Compound, Symmetry, Method, Energy of formation [eV/atom], experimental value
rhombohedral Mg3Ni6SiB2, R-3m, r2SCAN meta-GGA, -0.4, -
monoclinic K3Ac2Te4I, P2_1/m, r2SCAN+rVV10, -1.6, -
trigonal GeN, P-3m1, r2SCAN+rVV10, 0.0, -
orthorhombic ordered Ba0.5Ca0.5TcO3, Pmn2_1, r2SCAN meta-GGA, -2.4, -
tetragonal gold(I) iodide, P4_2/ncm, r2SCAN+rVV10, 0.0, formation enthalpy = 0.2 kcal/mol (298 K)
tetragonal potassium beryllium carbide K2BeC4, I-42d, r2SCAN meta-GGA, 0.1, -
tetragonal titanium molybdenum boride TiMo2B2, P4/mbm, r2SCAN meta-GGA, -0.7, -
C14 Laves phase LuOs2, -, r2SCAN meta-GGA, -0.4, -